First-principles data

the gas-phase protolysis NbCl5 + PH3 → Nb(PH2)Cl4 + HCl by ωB97X-D3(BJ) => Nb-Cl distance (reacting bond in the first reactant) 2.30 Å, Nb-Cl Mayer bond order (reacting bond in the first reactant) 1.13, Hirshfeld charge on the Nb in the first reactant 0.74 e, H-P distance (reacting bond in the second reactant) 1.42 Å, H-P Mayer bond order (reacting bond in the second reactant) 0.98